DFT results

## palladium platinum silicide PdPtSi (space group P4/nmm), superlattice, 1/1 stacking
DFT-r2SCAN results
Debye temperature from elastic wave velocities: 315.1 K

## ordered Zn0.5Hg0.5AsP (space group C2), superlattice, 1/1 stacking
PET-OMAD-S (machine-learned potential) results
Debye temperature from elastic wave velocities: 236.4 K

## Zr2CN (space group Pmmm), superlattice, 3/3 stacking
DFT-PBEsol results
Debye temperature from elastic wave velocities: 719.0 K

## gadolinium lutetium copper silicide GdLuCu2Si2 (space group P-3m1), superlattice, 1/1 stacking
MACE-MPA-0 (machine-learned potential) results
Debye temperature from elastic wave velocities: 327.4 K

## Y4GePTe2 (space group Cmmm)
PET-MAD-S 1.6 (machine-learned potential) results
Debye temperature from elastic wave velocities: 297.2 K

## Sc4Zn2SeS (space group Amm2), 1 + 1 superlattice
PET-MAD-S 1.6 (machine-learned potential) results
Debye temperature from elastic wave velocities: 380.4 K

## CaPt2BiSb (space group P21/m)
PET-MAD-S 1.6 (machine-learned potential) results
Debye temperature from elastic wave velocities: 134.9 K

## Lu2NiIrAl4 (space group Amm2), 1 + 1 superlattice
MACE-MPA-0 (machine-learned potential) results
Debye temperature from elastic wave velocities: 324.5 K

## Ga2VPO8 (space group P-4), superlattice, 1/1 stacking
DFT-PBEsol results
Debye temperature from elastic wave velocities: 256.4 K

## ordered NbCoSi0.5Ge0.5 (space group P2_1/m), superlattice, 2/2 stacking
MACE-MPA-0 (machine-learned potential) results
Debye temperature from elastic wave velocities: 490.5 K

## CoNi3Se2S2 (space group Cmm2), superlattice, 1/1 stacking
PET-OMat-S (machine-learned potential) results
Debye temperature from elastic wave velocities: 223.4 K

## Dy2VAsO8 (space group I-4m2), superlattice, 1/1 stacking
MACE-MPA-0 (machine-learned potential) results
Debye temperature from elastic wave velocities: 418.0 K

## ordered CaAl2Sn0.5Ge0.5 (space group Cmmm)
PET-OMAD-S (machine-learned potential) results
Debye temperature from elastic wave velocities: 363.6 K

## LaBrClI (space group Pm), 1 + 1 superlattice
MACE-MPA-0 (machine-learned potential) results
Debye temperature from elastic wave velocities: 167.8 K

## AgAuCu2Co2Sn2 (space group Pmmm), 1 + 1 superlattice
DFT-PBEsol results
Debye temperature from elastic wave velocities: 291.0 K

## ordered WSi0.5Ge1.5 (space group Amm2)
DFT-PBEsol results
Debye temperature from elastic wave velocities: 497.3 K

## Mo2RhCo intermetallic (space group Pmmn)
SevenNet-0 (machine-learned potential) results
Debye temperature from elastic wave velocities: 230.2 K

## ordered Mg0.5Zn0.5S (space group P3m1), superlattice, 3/3 stacking
HISS results
Debye temperature from elastic wave velocities: 363.4 K

## ZrSnSe2S2 (space group C2), superlattice, 1/1 stacking
PET-OMat-S (machine-learned potential) results
Debye temperature from elastic wave velocities: 133.7 K

## NbIrCo2 intermetallic (space group Ama2)
SevenNet-0 (machine-learned potential) results
Debye temperature from elastic wave velocities: 283.4 K

## ordered Cr3Sn0.5Ge0.5 (space group P-6m2), superlattice, 1/1 stacking
PET-OMat-S (machine-learned potential) results
Debye temperature from elastic wave velocities: 426.9 K

## Ba2SrMgSe4 (space group P2/m)
MACE-MPA-0 (machine-learned potential) results
Debye temperature from elastic wave velocities: 224.8 K

## yttrium scandium nitride YScN2 (space group P4/nmm), superlattice, 2/2 stacking
DFT-r2SCAN results
Debye temperature from elastic wave velocities: 728.3 K

## PdCuTe2Se2 (space group P2), superlattice, 2/2 stacking
DFT-PBEsol results
Debye temperature from elastic wave velocities: 221.1 K

## TiNbAl2 intermetallic (space group P4/mmm), superlattice, 3/3 stacking
DFT-HSE06 results
remark: doubtful
Debye temperature from elastic wave velocities: 529.0 K

## CoFe3PdNi intermetallic (space group Pm)
PET-OMat-S (machine-learned potential) results
Debye temperature from elastic wave velocities: 382.8 K

## ordered Sc0.5In0.25Al0.25N (space group Pm)
DFT-PBEsol results
Debye temperature from elastic wave velocities: 479.9 K

## YScTi4Co2 (space group Pm), 1 + 1 superlattice
MACE-MPA-0 (machine-learned potential) results
Debye temperature from elastic wave velocities: 305.3 K

## CdTiAl2 intermetallic (space group P4/mmm)
DFT-PBEsol results
Debye temperature from elastic wave velocities: 465.2 K

## ZrTiAl6 (space group I4mm), 1 + 1 superlattice
EAM (force field) results
Debye temperature from elastic wave velocities: 250.3 K

## Nb2NiPt intermetallic (space group Pmm2), superlattice, 1/1 stacking
PET-OMat-S (machine-learned potential) results
Debye temperature from elastic wave velocities: 319.5 K

## ordered Hf0.5Ti0.5Cr2 (space group Pmma), superlattice, 2/2 stacking
DFT-PBEsol results
Debye temperature from elastic wave velocities: 401.6 K